PBEsol predicts that the point defect Fe<sub>Rh</sub> in In<sub>2</sub>RhLa (Cmcm) (1/8 substitution) has a substitution energy of 1.64 eV.